Computed values

A Ga atom (bonded to 4 O at 1.83 to 1.89 Å) in InGaZnO₄ quenched into the amorphous state at 3 K ps⁻¹ (defect-free, quenched sample 2) was studied in HSE06 on r2SCAN geometries (remark: such values missed their lab check; a learned potential made the glass), where its ⁷¹Ga C_Q equals -6.4 MHz.